cesium sodium osmium oxide (CsNaOs2O8) (space group P-3m1) was studied in r2SCAN, where its ΔH_f equals -1.34 eV atom⁻¹.
lead nickel palladium oxide (PbNiPdO4) (space group Imma) was studied in r2SCAN+U shifted to the HSE06 gap, where its theoretical absorption onset relative to the band gap equals 0.13 eV, its direct absorption onset at α = 10 μm⁻¹ equals 1.10 eV, its direct absorption coefficient at 589 nm equals 29 per μm and its maximum theoretical PV efficiency for a 0.5-micrometer-thick absorber (direct absorption only) equals 27.5 %.
Within r2SCAN+U, NiIrTeO6 (space group P-31c) is found to have an Ir atomic magnetic moment μ(Ir) of 0.44 μ_B.
Ti2Ni2AlBi (space group I-42d) was studied in HSE06, where its theoretical electronic band gap equals 0.66 eV.
Within r2SCAN shifted to the HSE06 gap+SOC, Na6UO6 (space group R-3) is found to have a refractive index for 589 nm light polarised normal to the c axis of 1.75 and a refractive index n in the crystallographic c direction at λ = 589 nm of 1.77.
Within r2SCAN, the Y-Mg-Ni-Al compound Y16Mg3Ni4Al (space group R3m) is found to have an avg. Bader charge (Y) of 0.97 e, an avg. Bader charge (Mg) of -0.63 e, an avg. Bader charge (Ni) of -2.53 e and an avg. Bader charge (Al) of -3.10 e.
the Rh-Pt-Zn compound RhPtZn (space group Pm) was studied in r2SCAN, where its number of 4d electrons per rhodium atom in filled states equals 8.5, its DOS-weighted average of E − E_F over occupied Rh 4d states equals -2.30 eV, its number of 5d electrons per platinum atom in filled states equals 9.1, its DOS-weighted average of E − E_F over occupied Pt 5d states equals -3.53 eV, its number of 3d electrons per zinc atom in filled states equals 10 and its DOS-weighted average of E − E_F over occupied Zn 3d states equals -7.07 eV.
cesium potassium zinc oxide (Cs2K4Zn2O5) (space group C2/m) was studied in r2SCAN, where its theoretical direct band gap equals 2.22 eV.
lanthanum scandium zirconium phosphide (La2ScZrP4) (space group P2/m) was studied in r2SCAN, where its K_0 equals 96 GPa.
Within r2SCAN+U, PtCrSbO6 (space group P42nm) is found to have an elastic stiffness constant C11 of 279 GPa, an elastic stiffness constant C12 of 224 GPa, an elastic stiffness constant C13 of 159 GPa, an elastic stiffness constant C33 of 508 GPa, an elastic stiffness constant C44 of 113 GPa and an elastic stiffness constant C66 of 230 GPa.
Within r2SCAN, Zr8Ir (space group I4/mmm) is found to have a rigidity modulus of 18.9 GPa, a Young's modulus E of 53.5 GPa, a transverse contraction ratio of 0.41, a crystallographic density D_x of 7.87 g cm⁻³, a bulk modulus of 103 GPa and an A^U of 15.
Within r2SCAN+rVV10, calcium tin bromide (Ca3SnBr8) (space group R-3m) is found to have a number of 5s electrons per tin atom in filled states of 2.0, a barycentre of the filled part of the Sn 5s band referenced to the valence band edge E_v of -4.78 eV, a number of 5p electrons per tin atom in filled states of 1.4, a number of 4p electrons per bromine atom in filled states of 5.6 and a barycentre of the filled part of the Br 4p band referenced to the valence band edge E_v of -2.29 eV.
gadolinium palladium phosphide (GdPdP) (space group P6_3/mmc) was studied in r2SCAN, where its log-log slope of magnetic moment versus volume equals 0.07 and its bulk modulus equals 116 GPa.
barium iron niobium oxide (Ba3FeNb2O9) (space group C2/m) was studied in r2SCAN+U, where its average Bader volume of Ba equals 21.5 Å³, its average Bader volume of Fe equals 9.3 Å³, its average Bader volume of Nb equals 8.9 Å³ and its average Bader volume of O equals 12.9 Å³.
Within r2SCAN, the Mg-Ni-Al compound MgNi9Al2 (space group P4/mmm) is found to have an Al atomic magnetic moment μ(Al) of -0.03 μ_B.
sodium radium hydride (NaRaH3) (space group Pm-3m) was studied in r2SCAN, where its ΔH_f equals -0.44 eV atom⁻¹.
Within r2SCAN, the Ca-Sc-Ni-Ga compound CaScNi2Ga (space group Imm2) is found to have an optical absorption per unit volume of a small spherical particle in water between 400 and 700 nm of 19 μm²/μm³ and an optical absorption per unit volume of a small spherical particle in water between 700 and 1350 nm of 6.1 μm²/μm³.
rhodium platinum germanide (Rh3PtGe4) (space group Pm) was studied in r2SCAN, where its rigidity modulus equals 76.5 GPa, its Young's modulus E equals 200 GPa, its transverse contraction ratio equals 0.31, its crystallographic density D_x equals 10.7 g cm⁻³, its bulk modulus equals 171 GPa and its A^U equals 0.48.
PbCa2GeCl8 (space group P2/m) was studied in r2SCAN+rVV10, where its ΔH_f equals -1.96 eV atom⁻¹.
Within r2SCAN, the La-Ag-Au compound LaAg2Au2 (space group I4/mmm) is found to have a rigidity modulus of 21.6 GPa, a Young's modulus E of 60.1 GPa, a transverse contraction ratio of 0.39, a crystallographic density D_x of 11.2 g cm⁻³, a bulk modulus of 90.5 GPa and an A^U of 2.2.
Within r2SCAN+rVV10, lead gallium chloride (PbGaCl3) (space group C2/m) is found to have a number of 3p electrons per chlorine atom in filled states of 5.4 and a barycentre of the filled part of the Cl 3p band referenced to the valence band edge E_v of -2.41 eV.
Within r2SCAN, scandium rhodium carbide (Sc2Rh6C) (space group Fm-3m) is found to have a rigidity modulus of 104 GPa, a Young's modulus E of 270 GPa, a transverse contraction ratio of 0.30, a crystallographic density D_x of 9.56 g cm⁻³, a bulk modulus of 222 GPa and an A^U of 0.18.
Within r2SCAN, zirconium manganese germanide (ZrMn2Ge2) (space group I4/mmm) is found to have an average Bader volume of Zr of 15.1 Å³, an average Bader volume of Mn of 12.6 Å³ and an average Bader volume of Ge of 19.0 Å³.
Within r2SCAN, the Sc-Au-Al compound ScAuAl2 (space group Cmcm) is found to have a ρλ along the worst axis of 28.0 ×10⁻¹⁶ Ω m².